Simulation summary

GGA-PBEsol gives a Fe dopant on a Co site (Fe_Co) (site 1 of 4) in V2MnCo9 (P4/mmm) (5.56% Fe) (remark: doubtful) a D(E) averaged from about 0.4 eV below to about 0.4 eV above EF of 1.158 states/eV per atom, a spin polarisation near the Fermi level of 21.53 %, a total spin magnetic moment of the cell of 0.524 μ_B and a largest local magnetic moment (spin contribution) of 1.913 μ_B.
GGA-PBEsol predicts that Pd substituting for Au (site 2 of 3) in V2Au3 (P4/nmm) (1 in 24) (remark: not the ground state) has a D(E) averaged from about 0.4 eV below to about 0.4 eV above EF of 0.984 states/eV per atom, a spin polarisation near the Fermi level of 30.56 %, a total spin magnetic moment of the cell of 14.64 μ_B and a largest local magnetic moment (spin contribution) of 1.533 μ_B.
HSE predicts that a Ga dopant on a Ge site (GaGe) in Zr4Ni7Ge6 (Im-3m) (1 in 12) has a D(E) averaged from about 0.4 eV below to about 0.4 eV above EF of 0.605 states/eV per atom.
GGA-PBEsol gives a neutral P antisite on the Ru site (PRu) in YbRu2P2 (I4/mmm) (25-atom cell) a D(E) averaged from about 0.4 eV below to about 0.4 eV above EF of 1.873 states/eV per atom.
GGA-PBEsol gives an Al dopant on a Co site (AlCo) in CoNiB (Fdd2) (1 in 8) a D(E) averaged from about 0.4 eV below to about 0.4 eV above EF of 0.701 states/eV per atom.
HSE gives a neutral P vacancy (VP) (10-fold site) in Ni12P5 (P-1) (34-atom cell) (remark: doubtful: the average over energy may be far from the value at the Fermi level itself, and can even change the other way) a D(E) averaged from about 0.4 eV below to about 0.4 eV above EF of 0.301 states/eV per atom.
r²SCAN gives a neutral Ag vacancy (VAg) (site 2 of 3) in LaAg6Al6 (C2/m) (26-atom cell) a D(E) averaged from about 0.4 eV below to about 0.4 eV above EF of 0.322 states/eV per atom.
HSE gives a Co dopant on a Ru site (CoRu) in WC-type ruthenium monoboride (1 in 18) a D(E) averaged from about 0.4 eV below to about 0.4 eV above EF of 0.225 states/eV per atom.
GGA-PBEsol gives Co substituting for Ru (14-fold site) in NbRu2RhAl2 (P4mm) (1 in 8) a D(E) averaged from about 0.4 eV below to about 0.4 eV above EF of 0.556 states/eV per atom.
r²SCAN predicts that a neutral Rh vacancy (VRh) in Ti2Ru3RhAl2 (Pmm2) (32-atom cell) has a D(E) averaged from about 0.4 eV below to about 0.4 eV above EF of 0.334 states/eV per atom.
GGA-PBEsol predicts that an Ag dopant on an Au site (AgAu) in MgYAuCu (F-43m) (1 in 8) has a D(E) averaged from about 0.4 eV below to about 0.4 eV above EF of 0.602 states/eV per atom.
r²SCAN gives C14 Mg2Lu a D(E) averaged from about 0.4 eV below to about 0.4 eV above EF of 0.823 states/eV per atom.
rev-vdW-DF2 gives Lu substituting for Ti (15-fold site) in Ti5Ge3 (P63/mcm) (1 in 20) a D(E) averaged from about 0.4 eV below to about 0.4 eV above EF of 0.734 states/eV per atom.
r²SCAN+D3(BJ) predicts that Ga substituting for Re (next to 4 S and 2 Se) in MoReS3Se (Pmm2) (1 in 4) has a D(E) averaged from about 0.4 eV below to about 0.4 eV above EF of 0.394 states/eV per atom.
r²SCAN predicts that Mn2IrRhCo2Al2 (P-4m2) has a D(E) averaged from about 0.4 eV below to about 0.4 eV above EF of 0.625 states/eV per atom, a spin polarisation near the Fermi level of 28.13 % and a largest local magnetic moment (spin contribution) of 3.295 μ_B.
HSEsol gives a La dopant on a Ca site (LaCa) (next to 8 Ge and 4 Pt) in Ca2PtGe3 (P6/mmm) (1 in 8) a D(E) averaged from about 0.4 eV below to about 0.4 eV above EF of 0.227 states/eV per atom.
HSE gives Pd substituting for Nb in NbS (P3m1) (1 in 18) a D(E) averaged from about 0.4 eV below to about 0.4 eV above EF of 0.458 states/eV per atom.
GGA-PBEsol predicts that a Pt dopant on a Pd site (PtPd) (next to 5 Mn and 9 Pd) in Mn2Pd3 (I4/mmm) (6.67% Pt) (remark: not the ground state; doubtful: the cells may differ in a second way, such as a distortion that only some of them made, so their differences needn't come from the stated change) has a D(E) averaged from about 0.4 eV below to about 0.4 eV above EF of 0.579 states/eV per atom and a spin polarisation near the Fermi level of -1.03 %.
r²SCAN predicts that V2Mn3Al (P4/mmm) (remark: doubtful) has a D(E) averaged from about 0.4 eV below to about 0.4 eV above EF of 0.541 states/eV per atom, a spin polarisation near the Fermi level of -57.17 % and a largest local magnetic moment (spin contribution) of 2.048 μ_B.
WC gives Hf3Nb3Si2 (R-3) a D(E) averaged from about 0.4 eV below to about 0.4 eV above EF of 1.022 states/eV per atom.
r²SCAN predicts that a neutral Au vacancy (VAu) in Au2Cu2Sn (P4/mbm) (30-atom cell) has a D(E) averaged from about 0.4 eV below to about 0.4 eV above EF of 0.272 states/eV per atom.
HSE gives a Fe dopant on a Ni site (FeNi) in Ba3CaNi (R-3m) (1 in 7) a D(E) averaged from about 0.4 eV below to about 0.4 eV above EF of 0.671 states/eV per atom, a spin polarisation near the Fermi level of -0.64 %, a total spin magnetic moment of the cell of 1.808 μ_B and a largest local magnetic moment (spin contribution) of 2.840 μ_B.
LDA predicts that a Co dopant on a Mn site (CoMn) in manganese aluminum (Pm-3m) (1 in 16) has a D(E) averaged from about 0.4 eV below to about 0.4 eV above EF of 0.936 states/eV per atom, a spin polarisation near the Fermi level of -71.91 %, a total spin magnetic moment of the cell of 26.48 μ_B and a largest local magnetic moment (spin contribution) of 1.996 μ_B.
LDA predicts that HfZr3Ni6 (Cm) has a D(E) averaged from about 0.4 eV below to about 0.4 eV above EF of 1.005 states/eV per atom.